GGA-PBEsol predicts that CaPbAg2Bi2 (Cm) (remark: doubtful: the cell and its end members may not have kept one structure) has an E<sub>mix</sub> (ref. CaAgBi and PbAgBi, both P63mc) of 10.00 meV/atom.